We ran r²SCAN-D4//ωB97X-D3(BJ) on the gas-phase dissociative ionization e⁻ + Sb(NMe2) → Sb + NMe2⁺ (rearranged) + 2 e⁻ (remark: not checked against measurements; a ground state's spin is unsure) and found that its Eth (thermochemical, 0 K) is 7.77 eV. We ran CCSD(T)//ωB97X-D3(BJ) on the gas-phase dissociative ionization e⁻ + SeMe(OSiMe3) → SeMe⁺ + OSiMe3 + 2 e⁻ (remark: not checked against measurements) and found that its Eth (thermochemical, 0 K) is 11.75 eV. We ran CCSD(T)//ωB97X-D3(BJ) on the gas-phase dissociative ionization e⁻ + HfCp(OH)2 → Hf(OH)2 + Cp⁺ + 2 e⁻ (remark: not checked against measurements) and found that its Eth (thermochemical, 0 K) is 12.51 eV. When e⁻ + AlCl2(bis(trimethylsilyl)amide) → AlCl2 + rearranged bis(trimethylsilyl)amide⁺ + 2 e⁻ in the gas phase (hmds: bis(trimethylsilyl)amido) is calculated with ωB97M-V//ωB97X-D3(BJ) (remark: not checked against measurements), the Eth (thermochemical, 0 K) is 10.51 eV. We ran CCSD(T)//ωB97X-D3(BJ) on the gas-phase dissociative electron attachment e⁻ + Mg(OH)(Me-amd) → Mg(Me-amd)⁻ + OH (Me-amd: N,N'-dimethylacetamidinato) (remark: not checked against measurements) and found that its Eth (thermochemical, 0 K) is 4.43 eV. We ran ωB97M-V//ωB97X-D3(BJ) on the gas-phase dissociative electron attachment e⁻ + WCl5(NCMe) → WCl4(NCMe)⁻ (rearranged) + Cl (NCMe: acetonitrile) (remark: not checked against measurements) and found that its Eth (thermochemical, 0 K) is 0.27 eV. We ran r²SCAN-D4//ωB97X-D3(BJ) on the gas-phase ion-pair formation e⁻ + VH(OEt)3 → V(OEt)3⁺ + H⁻ + e⁻ (remark: not checked against measurements) and found that its Eth (thermochemical, 0 K) is 7.69 eV. We ran CCSD(T)//ωB97X-D3(BJ) on the gas-phase dissociative electron attachment e⁻ + Mo(MeCp)(CO) → Mo(CO)⁻ + MeCp (remark: not checked against measurements; some of this molecule's thresholds have a large triples correction; a ground state's spin is unsure) and found that its Eth (thermochemical, 0 K) is 3.30 eV. We ran ωB97M-V//ωB97X-D3(BJ) on the ZrCl3⁻ + NiPr2 channel of dissociative attachment to ZrCl3(NiPr2) in the gas phase (remark: not checked against measurements; a ground state's spin is unsure) and found that its Eth (thermochemical, 0 K) is 2.52 eV. We ran ωB97M-V//ωB97X-D3(BJ) on the gas-phase ion-pair formation e⁻ + WCl5(OtBu) → WCl4(OtBu)⁺ + Cl⁻ + e⁻ (remark: not checked against measurements) and found that its Eth (thermochemical, 0 K) is 6.46 eV. When the gas-phase dissociative electron attachment e⁻ + RuCpH(CO) → RuCp(CO)⁻ + H is calculated with CCSD(T)//ωB97X-D3(BJ) (remark: not checked against measurements; some of this molecule's thresholds have a large triples correction), the Eth (thermochemical, 0 K) is 1.77 eV. We ran ωB97M-V//ωB97X-D3(BJ) on the gas-phase dissociative electron attachment e⁻ + TaCl4(NiPr2) → TaCl4 + NiPr2⁻ (remark: not checked against measurements) and found that its Eth (thermochemical, 0 K) is 2.46 eV.